Calculated properties

compound	space group	system	functional	remark	result
CsYCdSe₃	Cmcm	zirconium on the yttrium site (Zr_{Y})	r²SCAN+rVV10 with HSE06 band edges	-	unpaired electrons (charge +1) 0.00; unpaired electrons (charge 0) 1; unpaired electrons (charge -1) 2
MgCuP	Pnma	magnesium antisite on the copper site (Mg_{Cu}), Δμ at the growth limit of lowest defect ΔH_f	r²SCAN with HSE06 band edges	further charges may be stable	formation energy with Fermi level at valence band top (charge +1) 0.88 eV; formation energy with Fermi level at valence band top (charge 0) 1.36 eV
CoBi₃	P2₁/c	(011) surface plane, terminated by Bi over Bi and Bi	r²SCAN+rVV10	-	tensile surface stress averaged over directions 0.3 N/m
CoCrSe4	P2/m	-	r²SCAN+rVV10	-	net moment 0.45 μB per atom
TmMoO₄F	C2/m	sulfur on the fluorine site (S_{F})	r²SCAN with HSE06 band edges	further charges may be stable	zero phonon line (hole capture at charge -1) 3.37 eV; relaxation energy (hole capture at charge -1) 1.20 eV; mean phonon energy (hole capture at charge -1) 43 meV; lower bound on the Huang Rhys factor (hole capture at charge -1) 28.2; classical barrier to nonradiative capture (hole capture at charge -1) 0.98 eV; emission peak if radiative (hole capture at charge -1) 2.17 eV
anorpiment (As2S3)	P-1	S on As's site, site 2i at 0.19 0.83 0.16	DFT-HSE06	further charges may be stable	transition level above valence band (+1/-1) 1.10 eV; transition level below conduction band (+1/-1) 1.53 eV
Y₂PdSi₂	C2/m	(010) surface plane, terminated by Y₂PdSi₂ over Y₂PdSi₂	DFT-r2SCAN	-	work function 3.71 eV
BaPd₂Si₂	Cmcm	(111) surface plane, terminated by Si over Pd	DFT-r2SCAN	-	work function 4.36 eV
Sr₂BN₂F	Pnma	neutral missing boron atom (V_{B}), B-rich limit	DFT-r2SCAN	-	defect formation energy 4.62 eV
LaV₀.₈₇₅Y₀.₁₂₅O₃	P2₁/c	random alloy	r²SCAN+U	-	mean sizes of spin moments in atomic spheres (V) 1.48 μB
MgGeAs2	I-42d	-	r²SCAN with HSE06 band edges	-	p type limit above valence band 0.15 eV; n type limit below conduction band 0.10 eV
zinc blende CdTe	F4̄3m	vacancy–sodium complex (V_{Cd}–Na_{Cd})	DFT-HSE06	-	transition level above valence band (0/-1) 0.14 eV; transition level below conduction band (0/-1) 1.38 eV; transition level above valence band (-1/-3) 1.11 eV; transition level below conduction band (-1/-3) 0.40 eV
Al₄B₆O₁₅	R3	(112̄0) surface plane, terminated by O over B, from the bulk band edges	DFT-HSE06	-	electron affinity 1.13 eV
alpha-Al2O3	R-3c	Ge on Al's site next to Mg on Al's site	DFT-r2SCAN	-	binding energy (positive if they attract) (Ge_Al(+1) + Mg_Al(-1) → Ge_Al–Mg_Al(0)) 0.60 eV; binding energy (positive if they attract) (Ge_Al(-1) + Mg_Al(-1) → Ge_Al–Mg_Al(-2)) -0.37 eV
Nb₂GaC	R3m	(011̄2) surface plane, terminated by Ga over Nb	DFT-r2SCAN	-	work function 4.10 eV
BiS2	C2/m	Cl on S's site, site 4i at 0.16 0 0.84	r²SCAN+rVV10 with HSE06 band edges	-	zero phonon line (hole capture at charge -1) 0.89 eV; relaxation energy (hole capture at charge -1) 0.48 eV; mean phonon energy (hole capture at charge -1) 20 meV; lower bound on the Huang Rhys factor (hole capture at charge -1) 23.8; classical barrier to nonradiative capture (hole capture at charge -1) 0.09 eV; emission peak if radiative (hole capture at charge -1) 0.41 eV